Task: estimate the r2SCAN meta-GGA result for Mg2MnAl3S8 (space group R-3m, no. 166) (at 300 K) (remark: metallic, and in good metals electrons carry most of the heat; the lattice part leaves out scattering by electrons, so may be too high).
Answer: lattice thermal conductivity (a) 6.3 W/(m K), lattice thermal conductivity (b) 6.3 W/(m K) and lattice thermal conductivity (c) 5.8 W/(m K)

Q: What does r2SCAN meta-GGA give for YCu2O4 (space group C2/c, no. 15) (at 300 K)?
A: The lattice thermal conductivity (a) is 19 W/(m K), the lattice thermal conductivity (b) is 19 W/(m K) and the lattice thermal conductivity (c) is 19 W/(m K).

Q: What does r2SCAN+rVV10 give for AsSe2 (space group C2, no. 5) (at 300 K)?
A: The lattice thermal conductivity (a) is 1.5 W/(m K), the lattice thermal conductivity (b) is 1.3 W/(m K) and the lattice thermal conductivity (c) is 0.67 W/(m K).

Task: estimate the r2SCAN+rVV10 result for BaSiAs2 (space group I-42d, no. 122) (at 600 K).
Answer: lattice thermal conductivity 0.91 W/(m K), isotopically pure lattice thermal conductivity 0.92 W/(m K), lattice thermal conductivity in 100 nm grains 0.78 W/(m K), lattice thermal diffusivity 0.60 mm²/s, isochoric heat capacity 1.52 MJ/(m³ K) and heat capacity weighted anharmonic linewidth percent of frequency 4.0

Task: estimate the r2SCAN+U result for NiP2O7 (space group P2_1, no. 4) (at 300 K).
Answer: lattice thermal conductivity (a) 6.6 W/(m K), lattice thermal conductivity (b) 3.9 W/(m K) and lattice thermal conductivity (c) 4.2 W/(m K)

Task: estimate the r2SCAN meta-GGA result for Ba3YIrO6 (space group R-3c) (at 600 K).
Answer: lattice thermal conductivity 3.0 W/(m K), isotopically pure lattice thermal conductivity 3.0 W/(m K), lattice thermal conductivity in 100 nm grains 2.4 W/(m K), lattice thermal diffusivity 1.2 mm²/s, isochoric heat capacity 2.45 MJ/(m³ K) and heat capacity weighted anharmonic linewidth percent of frequency 3.7

Task: estimate the r2SCAN meta-GGA result for Ca2LaTaN4 (space group Pmn2_1, no. 31) (at 600 K).
Answer: lattice thermal conductivity (a) 4.9 W/(m K), lattice thermal conductivity (b) 3.2 W/(m K) and lattice thermal conductivity (c) 5.5 W/(m K)

Task: estimate the r2SCAN meta-GGA result for Gd6IrO12 (space group R-3, no. 148) (at 600 K).
Answer: lattice thermal conductivity 2.5 W/(m K), isotopically pure lattice thermal conductivity 2.5 W/(m K), lattice thermal conductivity in 100 nm grains 2.0 W/(m K), lattice thermal diffusivity 0.91 mm²/s, isochoric heat capacity 2.78 MJ/(m³ K) and heat capacity weighted anharmonic linewidth percent of frequency 4.7

Task: estimate the r2SCAN+U result for Na2Li3FeO4 (space group Pnnm) (at 300 K).
Answer: lattice thermal conductivity 2.6 W/(m K), isotopically pure lattice thermal conductivity 2.7 W/(m K), lattice thermal conductivity in 100 nm grains 2.1 W/(m K), lattice thermal diffusivity 0.88 mm²/s, isochoric heat capacity 3.00 MJ/(m³ K) and heat capacity weighted anharmonic linewidth percent of frequency 5.1

Task: estimate the r2SCAN meta-GGA result for NaAg3O2 (space group Ibam, no. 72) (at 300 K).
Answer: lattice thermal conductivity (a) 1.4 W/(m K), lattice thermal conductivity (b) 2.0 W/(m K) and lattice thermal conductivity (c) 3.4 W/(m K)

Task: estimate the r2SCAN meta-GGA result for Ba2MoO3F4 (space group Cc, no. 9) (at 300 K).
Answer: lattice thermal conductivity 1.2 W/(m K), isotopically pure lattice thermal conductivity 1.2 W/(m K), lattice thermal conductivity in 100 nm grains 1.1 W/(m K), lattice thermal diffusivity 0.56 mm²/s, isochoric heat capacity 2.22 MJ/(m³ K) and heat capacity weighted anharmonic linewidth percent of frequency 4.9

Task: estimate the r2SCAN+rVV10 result for CdSbP (space group C2) (at 600 K).
Answer: lattice thermal conductivity 1.2 W/(m K), isotopically pure lattice thermal conductivity 1.2 W/(m K), lattice thermal conductivity in 100 nm grains 0.90 W/(m K), lattice thermal diffusivity 0.80 mm²/s, isochoric heat capacity 1.55 MJ/(m³ K) and heat capacity weighted anharmonic linewidth percent of frequency 5.2